Crystal	Space group	Functional	Result
monoclinic lithium phosphinate	C2/m	rev-vdW-DF2	density 1.55 g/cm³
monoclinic Sr4Fe2O7	C2/m	r2SCAN+U	volume 14.3 Å³ per atom
rhombohedral Fe3ZnC	R-3m	DFT-r2SCAN	volume 11.3 Å³ per atom
tetragonal CsTi2OTe2	P4/mmm	DFT-r2SCAN	net moment 0.00 μB per atom
monoclinic Li7Mn2AgBi4	Cm	r2SCAN+rVV10	net moment 0.00 μB per atom
Ba5Tl2Bi	I4/mcm	r2SCAN+rVV10	density 6.34 g/cm³; cohesive energy 2.98 eV/atom; states at Fermi level 0.67 per eV per atom
hexagonal KBaYF6	P-6	DFT-HSE06	calculated band gap 8.93 eV
monoclinic CsAuAsSe3	C2/m	r2SCAN+rVV10	calculated band gap 0.73 eV
CeIr5Si2	Immm	DFT-r2SCAN	largest atomic moment 0.45 μB; magnetisation 0.03 T; size of the spin polarisation at Fermi level 4 %; lead of parallel spins over the best other order 2 meV per magnetic atom
monoclinic Gd5O4(SeO3)2Br3	C2/m	r2SCAN+rVV10	energy of formation -2.74 eV per atom
Pt2Sb	Cmc21	DFT-r2SCAN	energy of formation -0.23 eV per atom
orthorhombic PtSiS	Pca2_1	DFT-r2SCAN	density 8.65 g/cm³; energy above competing phases -66 meV/atom; cohesive energy 5.26 eV/atom
Hf3In	Pm-3n	DFT-r2SCAN	net moment 0.00 μB per atom
monoclinic ZrTi3N5	Cm	DFT-r2SCAN	net moment 0.00 μB per atom
orthorhombic SnGeI4F4	Cmmm	r2SCAN+rVV10	net moment 0.00 μB per atom
tetragonal CuFeSiO4	I-4	r2SCAN+U	volume 12.3 Å³ per atom